| Formula | Space group | System | Functional | Remark | Energy of formation [eV per atom] |
|---|---|---|---|---|---|
| ordered MoS$_{0.5}$Te$_{1.5}$ | C2/m | two-dimensional crystal, 1 layer | DFT-HSE06 | doubtful: it includes the strain energy of another functional's geometry | -0.46 |
| TaSrNO$_2$ | Pmc2$_1$ | - | DFT (LDA) | doubtful: it includes the strain energy of another functional's geometry | -2.81 |
| ordered Zn$_{0.25}$Hg$_{0.75}$S | P6$_3$mc | - | DFT-PBEsol | - | -0.32 |
| Sc2S2BrI | Pmm2 | - | r2SCAN+rVV10 | doubtful: it includes the strain energy of another functional's geometry | -2.14 |
| Cu$_2$Mg$_5$Ca | Immm | - | DFT (LDA) | - | -0.03 |
| ordered Cd$_{0.4}$Hg$_{0.6}$Se$_{0.2}$Te$_{0.8}$ | C2 | - | DFT-r2SCAN | - | -0.36 |
| Al$_2$ScB$_3$N$_6$ | P31m | - | DFT-PBEsol | - | -0.98 |
| Sr2IrCuO6 | I4/m | - | DFT-PBEsol | not the ground state | -1.66 |
| TaMo2Si4 | Amm2 | - | DFT-r2SCAN | - | -0.38 |
| Ti$_3$Nb$_2$ZrGe$_2$Si | Amm2 | - | DFT-PBEsol | - | -0.73 |
| In$_3$PAsSb | Pm | - | WC | doubtful: it includes the strain energy of another functional's geometry | -0.14 |
| GaAg$_6$Au$_5$ | Immm | - | DFT-r2SCAN | - | -0.07 |